DFT results

We ran r²SCAN on Y$_6$Ni$_2$Rh [Immm, orthorhombic] and found that its net spin moment is 0.0 μ_B/atom.
We ran r²SCAN on the (110) facet of garnet-type La$_3$Sc$_2$Ga$_3$O$_{12}$ and found that its E$_{surf}$ is 1.5 J/m2.
We ran r2SCAN+rVV10 on the (210) surface of Cu2In2Te3S [C2] and found that its E$_{surf}$ is 0.5 J/m2.
We ran r²SCAN on LiAlSb$_4$O$_8$ [P$\bar{4}$b2, tetragonal] and found that its shear modulus of elasticity is 21 GPa and its Young modulus is 56 GPa.
We ran r²SCAN on LuY$_2$Ga$_3$O$_9$ [P6$_3$cm, hexagonal] and found that its shear modulus of elasticity is 83 GPa and its Young modulus is 215 GPa.
We ran r²SCAN on Rh$_4$AgIn$_5$ [P3m1, trigonal] and found that its net spin moment is 0.0 μ_B/atom.
We ran r²SCAN on GaSbO$_4$ [Cmmm, orthorhombic] (temperature: 300) and found that its lattice contribution to the c-axis thermal conductivity at 300 K from Boltzmann transport theory at the r2SCAN level is 44.50 W/(m·K).
When Cu$_3$TaSe$_2$S$_2$ [Cmm2, orthorhombic] (temperature: 600, bands: hse06, carriers: holes, doping: 19) is calculated with strained cells' levels (r2SCAN, without spin-orbit coupling), the DP constant for holes is 0.7 eV.
We ran phonons alone in r2SCAN, at 300 K on MgHfAgB$_3$ [P$\bar{3}$m1, trigonal] and found that its r2SCAN electron mean free path at 300 K is 24.2 nm.
We ran r2SCAN+U on Ta$_3$V$_5$O$_{20}$ [P4, tetragonal] and found that its calculated smallest direct band-gap energy E$_g$,dir is 1.81 eV.
We ran Boltzmann equation in PET-MAD, on a structure that the potential relaxed and DFT didn't on Y3O4I [Cmcm] (temperature: 300) and found that its direction-averaged lattice thermal conductivity at 300 K from the phonon BTE with a machine-learning interatomic potential is 6.46 W/(m·K), its largest principal value of the lattice thermal conductivity tensor at 300 K (machine learning interatomic potential, phonon BTE) is 8.57 W/(m·K), its lowest directional lattice thermal conductivity at 300 K from the Boltzmann transport equation with a machine-learning interatomic potential is 4.50 W/(m·K), its ratio of maximum to minimum directional lattice thermal conductivity at 300 K from the Boltzmann transport equation with a machine learning interatomic potential is 1.90, its orientation-averaged phonon thermal conductivity at 300 K excluding phonon-isotope scattering (BTE with MLIP force constants) is 6.47 W/(m·K) and its average phonon linewidth-to-frequency ratio at 300 K from the Boltzmann transport equation with a machine-learned interatomic potential is 1.46 %.
When KHI2 [P21/c] (gap: HSE06, wavelength: 589, thickness: 500) is calculated with r²SCAN, the calculated Kane energy at the minimum direct band gap is 4.03 eV.
When SrTa2O6 [Amm2] is calculated with G0W0 from r2SCAN, with spin-orbit coupling where it matters, averaged at 300 K, over all directions, the ⟨m$_e$*⟩ (G₀W₀) is 0.78 m_e.
We ran r2SCAN+rVV10 on the (30-31) surface of SrHfSe3 [P63/mmc] (remark: perhaps lowered by a distortion) and found that its E$_{surf}$ is 0.3 J/m2.
We ran Boltzmann equation in the hybrid HSE06 on InWO$_4$ [Cmmm, orthorhombic] (remark: without scattering by spins) and found that its HSE06 Boltzmann-transport lattice thermal conductivity anisotropy (highest/lowest direction) at 300 K is 2.44, its HSE06-BTE phonon thermal conductivity at 300 K, minimised over all directions is 14.77 W/(m·K) and its directionally averaged HSE06 κ$_L$ at 300 K is 23.6 W/(m·K).
When Ti$_3$W [P2$_1$/m, monoclinic] is calculated with r²SCAN, the calculated band gap E$_g$ is 0.0 eV.